Al substituting for Co at the coincidence interface of Si-terminated CoSi2(111) with two sheets of graphene, solute coverage of one atom per 1.10 nm², surface unit cells matched 3:7, relative rotation 10.9°, 0.1% and 0.1% strain on graphene; r²SCAN+rVV10 (remark: not checked against measurements; an idealized interface, with no sites tried inside the graphene); segregation energy from a substitutional site in bulk CoSi2 (negative if bound) (most stable site): -1.65 eV
three-coordinated Ge defect (2 × Ge, 1 × O neighbors) near the interface of Ge(001) with Al2O3, in the germanium layer, 0.2 Å away from interface 2 with Al2O3, bottom (001) face; r²SCAN (remark: one site in one model; the same calculation in HSE06 failed its lab check on Si and SiC); effective correlation energy U (charge 0): -0.12 eV
Ag1 Li2 Pb1 (F-43m), r2SCAN lattice parameters and atomic positions; HSE06 + Boltzmann transport with a constant mean free path (remark: not checked against measurements); transverse orbital magnetoresistance Δρ/ρ (averaged over three axes, with field times mean free path at 100 T nm): 0.77 %; transverse orbital magnetoresistance Δρ/ρ (averaged over three axes, with field times mean free path at 1000 T nm): 24 %; longitudinal orbital magnetoresistance Δρ/ρ (averaged over three axes, with field times mean free path at 100 T nm): 0.83 %; longitudinal orbital magnetoresistance Δρ/ρ (averaged over three axes, with field times mean free path at 1000 T nm): 19 %
TaBr5-adsorbed hydroxylated α-Al2O3 (0001) surface, 15.3 bridging OH groups/nm², molecularly adsorbed at 0.73 per nm²; ωB97M-V//r²SCAN+rVV10 (remark: not checked against measurements; at best metastable, as a reacted form is lower in r2SCAN+rVV10; a bond of the surface opens); adsorption energy (negative if bound): -1.30 eV
amorphous oxide of In and Zn in the atomic ratio 1:3, random O atom, non-defective; r²SCAN with a full core hole (remark: such values missed their lab check; a learned potential made the glass); centroid of the O K-edge absorption (over 528 to 548 eV, with 1 eV broadening, calibrated to ZnO's measured peak, mean over the 6 sites where it's bonded to 2 In and 2 Zn): 538.45 eV; centroid of the O K-edge absorption (over 528 to 548 eV, with 1 eV broadening, calibrated to ZnO's measured peak, mean over the 3 sites where it's bonded to 3 In and 1 Zn): 538.28 eV; centroid of the O K-edge absorption (over 528 to 548 eV, with 1 eV broadening, calibrated to ZnO's measured peak, mean over the 11 sites where it's bonded to 1 In and 3 Zn): 538.54 eV; centroid of the O K-edge absorption (over 528 to 548 eV, with 1 eV broadening, calibrated to ZnO's measured peak, mean over the 6 sites where it's bonded to 4 Zn): 538.66 eV
aqueous conversion of [MnF3(H2O)3] (octahedral, quintet) to [MnF3(H2O)2] (square pyramidal, quintet), equation balanced using liquid H2O; ωB97M-V/SMD//B3LYP-D4 with no outer waters (remark: not checked against measurements); standard Gibbs energy change at 25 °C: 11.4 kJ/mol
m-ZrO2, substitutional Ti on the Zr site paired with a vacancy on the Zr sublattice (TiZr–VZr), at the lowest point of the migration energy curve; PBEsol (remark: a rival form or path lies close; not checked against measurements); lowest principal value of the elastic dipole (positive if it expands the crystal) (charge -4, Fermi level at the valence band top): -1.6 eV; middle principal value of the elastic dipole (positive if it expands the crystal) (charge -4, Fermi level at the valence band top): 3.4 eV; highest principal value of the elastic dipole (positive if it expands the crystal) (charge -4, Fermi level at the valence band top): 17.8 eV
amorphous InGaZnO4 (a-InGaZnO4), Zn atom (bonded to 5 O; 3.97 Å from the defect) at an O vacancy (charge +2; the missing O was bonded to 1 In, 1 Ga and 2 Zn; nearest metals Zn at 1.9 Å, Ga at 2.1 Å, Zn at 2.5 Å, In at 3.0 Å and Ga at 3.1 Å); r²SCAN (remark: such values missed their lab check; a learned potential made the glass; the sign means little, as η is near 1); quadrupole coupling C_Q of ⁶⁷Zn: -13.6 MHz; field-gradient asymmetry η: 0.99